First-principles data

Formula  Case  Functional  Remark  Result
the aqueous equilibrium [SbCl2(OH)2]⁻ + Cl⁻ + H⁺ ⇌ [SbCl3(OH)]⁻ + H2O  -  ωB97M-V/C-PCM//B3LYP-D4 with no outer waters and a literature proton hydration energy  not checked against measurements, and ωB97M-V/SMD's mean absolute error on binding constants is 8.1 log units  log10 of the equilibrium constant at 25 °C 2.3
aqueous species Co(C2H8N2)(H2O)4³⁺  octahedral, singlet, ligand bound by 2 amine N; ligand, in any protonation state: ethylenediamine  ωB97M-V/SMD//B3LYP-D4 with no outer waters  -  intrinsic atomic orbital charge on Co 1.41 e; intrinsic atomic orbital charge on the ethylenediamine ligand 0.76 e; mean intrinsic atomic orbital charge per water ligand 0.21 e; intrinsic atomic orbital charge on the most positive H 0.456 e
OH⁻ formation from Hf(OH)3 by gas-phase DEA with loss of neutral Hf(OH)2  -  PBE0-D3(BJ)//ωB97X-D3(BJ)  not checked against measurements  thermochemical threshold energy at 0 K 3.90 eV
near-interfacial V_O defect with one H atom added, a-HfO2 on a-InGaZnO4  a-HfO2 side of interface 1, d = 1.1 Å  HSE06  one site in one model; one charge is only metastable; the passivant doesn't stay bonded at the defect; a nearby site is lower; a lower state of another sort isn't counted; includes a wider rearrangement of the stack; its depth differs with its charge; this method missed its lab check  transition level above valence band of amorphous InGaZnO4 (+3/+2) 5.39 eV
amorphous In-Ga-Zn oxide (In:Ga:Zn = 1:3:6)  Zn atom (bonded to 4 O; 3.87 Å from the defect) at an O vacancy holding two H (charge 0; as two H on metals; the missing O was bonded to 1 Ga and 3 Zn; nearest metals Ga at 1.9 Å, Zn at 2.0 Å, Zn at 2.0 Å, Zn at 2.3 Å and Ga at 3.4 Å)  r2SCAN  such values missed their lab check; a learned potential made the glass  quadrupole coupling C_Q of ⁶⁷Zn 19.4 MHz; field-gradient asymmetry η 0.35
platinum  B_{i} migration, path: the lowest for long-range travel  RPBE  -  migration barrier 1.17 eV
gas-phase oxidative addition WCp2 + CH4 → WH(CH3)Cp2  -  ωB97M-V//ωB97X-D3(BJ)  this method missed its lab check on transition metals' reaction enthalpies; strong spin-orbit coupling is left out  reaction enthalpy at 298 K -72.7 kJ/mol; Gibbs energy of reaction at 100 °C and 1 bar -10.2 kJ/mol; Gibbs energy of reaction at 200 °C and 1 bar 6.0 kJ/mol; Gibbs energy of reaction at 300 °C and 1 bar 22.0 kJ/mol; Gibbs energy of reaction at 400 °C and 1 bar 37.7 kJ/mol
an isolated pair of neutral Ge and Sb atoms  lowest electronic state found, relative to the separate atoms  scalar-relativistic PBE0  not checked against measurements  interaction energy (2.2 Å apart) -2.186 eV
anatase TiO2(001) with a terminal hydroxyl coverage of 4.7 OH/nm²  reaction O-Ti(OiPr)3* + O3 → O-Ti(OiPr)2(OCMe2-OOOH)* (oxidant's insertion; following O-H* + Ti(OiPr)4 → O-Ti(OiPr)3* + iPrOH; the grafted Ti is bonded to one O and one OH of the surface), 1.28 nm² surface cell  r2SCAN+rVV10  not checked against measurements; one determinant describes ozone poorly  activation barrier (from the adsorbed state) 0.18 eV; transition-state energy (relative to the separated reactants) -0.27 eV; reverse barrier 2.39 eV; overall barrier (largest rise from any state to a later one) 0.18 eV
aqueous Sn-O scission with F⁻ as the etching species (Sn(OH)2F-OSn(OH)3 cluster for SnO2)  3 additional explicit water molecules, 1 M etchant, pathway in which the metal first binds the incoming group  PBE0-D3(BJ)/SMD//B3LYP-D4  this method missed its lab check; the metal has fewer neighbors than in many solids, so may react far more easily than its film; the metal may hold too few waters; ωB97M-V's barriers on metals are below measured ones; forms with a further bridge, which can be much lower, were left out  Gibbs energy barrier at 25 °C (largest rise from the reactants or any minimum reached first) 50.5 kJ/mol; log10 of the Eyring rate per bond in s⁻¹ (25 °C, 1 mol/L of etchant) 3.9
HF/MgO(100) (0.7 molecules nm⁻² adsorbed on the clean surface)  reaction HF(g) → HF(surface, split or whole), 1.41 nm² surface cell  RPBE//r2SCAN+rVV10  not checked against measurements  mean reaction energy (from zero up to this coverage) -0.66 eV
PSG with a 1:8 P:Si atomic ratio (modeled as Si32P4O74)  one N2 molecule, deepest energy well in a single cell, centered 2.73 Å from the closest atom of the undisturbed matrix, with a closest contact of 2.74 Å between N and O  r2SCAN+rVV10  not checked against measurements; the glass is a bond-switching model  solution energy (from the free gas, negative if bound) -0.21 eV; zero-point correction to the solution energy 0.04 eV